Computed values

| Formula | Symmetry | Case | Theory | Remark | Conduction band minimum below the vacuum level [eV] |
|---|---|---|---|---|---|
| rhombohedral GaInSSe | No. 160 | two-dimensional structure, thickness of 2 layers | hybrid DFT (HSE06) | doubtful | 4.12 |
| BiSbSeTe2 | Pm | sheet, 1 layer | hybrid DFT (HSE06) | doubtful | 4.20 |
| Ga4AlAs5 | I-4 | (100) surface, 13.5 Å film | PBE+D4 | - | 4.07 |
| lanthanum lutetium oxide (LaLuO₃) | - | slab cut parallel to the (112̄0) plane, approximately 8 Å thick, indexed in the unit cell of the ordered structure | RPBE | - | 1.33 |